compound & symmetry & functional & remark & orientationally averaged effective hole mass (harmonic average) [m₀] \\
\hline
K4AuBr2Cl & P2/m & optB88-vdW & doubtful & 1.881 \\